First-principles data

trigonal strontium rhodium selenide SrRh2Se6 (space group P-31m, no. 162) by WC -> computed E_gap 0.0 eV
monoclinic Bi2Sb4SeTe8 (space group Cm, no. 8), +2.4% biaxial strain in the (001) plane by GW (G₀W₀@r²SCAN) -> computed E_gap 0.4 eV
trigonal InSiO3 (space group P-31m, no. 162), -1% uniaxial strain along [1-100] by DFT-HSE06 -> computed E_gap 3.4 eV
trigonal Cd4Hg2S3Se3 (space group P3m1, no. 156), +1.6% biaxial strain in the (0001) plane, other dimensions held by DFT-PBEsol -> computed E_gap 0.0 eV
tetragonal Lu-Pb compound LuPb (space group I4_1/amd, no. 141), on the lattice of UPb by DFT-PBEsol -> computed E_gap 0.0 eV
cubic U-Pd-Al compound UPd4Al (space group F-43m, no. 216) by HISS -> computed E_gap 0.0 eV
orthorhombic lead tin telluride Pb4SnTe5 (space group Imm2, no. 44), on the lattice of Cd4SnTe5 by DFT-HSE06 -> computed E_gap 0.6 eV; vs experiment: Pb0.8Sn0.2Te (alloy, Fm-3m): band gap = 0.21 eV (300 K, p-type, electrolyte contact, near-surface region, capacitance-voltage extrapolation)
orthorhombic magnesium vanadium oxide MgV2O5 (space group Cmcm, no. 63) by B3PW91 -> computed E_gap 3.5 eV
PbSi3C2Ge2 (space group Cm), at 1.5 GPa by DFT-r2SCAN -> computed E_gap 0.0 eV
monoclinic Cd2LuYP2O2 (space group P2/m, no. 10), on the lattice of YLuZn2P2O2 by TPSS -> computed E_gap 0.6 eV
monoclinic C5FeS5 (space group C2/c, no. 15) by r²SCAN+rVV10 -> computed E_gap 2.1 eV
tetragonal Hf-Pd compound Hf4Pd (space group I4/mmm, no. 139) by DFT-r2SCAN -> computed E_gap 0.0 eV